## OH-terminated amorphous Ta2O5 (4.7 OH nm⁻²), reaction C3H9OSi* + H2O → C3H10OSi + OH* at a full inhibitor layer of (dimethylamino)trimethylsilane (bound by SiMe3(NMe2) + H* → SiC3H9* + C2H7N; 3.9 per nm²), 1.27 nm² cell
r2SCAN+rVV10 results
remark: one patch of a glass that a learned potential made; the slab has a lower form
length of the new O-Ta bond in the product: 1.90 Å